Y4SeSTe4 (Imm2) | LDA | density 4.949 g/cm³ | mean distance to the nearest neighbour 2.852 Å | lattice constant a 4.440 Å | lattice constant b 19.18 Å | lattice constant c 7.698 Å | mean distance from Se to its 3 nearest neighbours 2.612 Å
Cd10SeSTe8 (Pm) | PBEsol | density 5.807 g/cm³ | mean distance to the nearest neighbour 2.725 Å | lattice constant a 7.793 Å | lattice constant b 4.510 Å | lattice constant c 18.53 Å | β of the conventional cell 97.99 °